Computed values

| Crystal | Case | Functional | Remark | Base-10 logarithm of the forward reaction rate constant in s⁻¹ at 200 °C | Base-10 logarithm of the forward reaction rate constant in s⁻¹ at 300 °C | Base-10 logarithm of the forward reaction rate constant in s⁻¹ at 400 °C |
|---|---|---|---|---|---|---|
| BH* → B* + H* on F-precovered Mo(110) (10.7 F/nm²) | 1.12 nm² surface supercell | harmonic transition-state theory on rev-vdW-DF2 | this method missed its lab check on clean surfaces' barriers; the layer rearranges into a higher form than its reference, and a lower one may exist; the layer has a lower arrangement that the search missed; the barrier may be too high, as the path starts above the reactants' lowest state | 5.9 | 7.1 | 7.9 |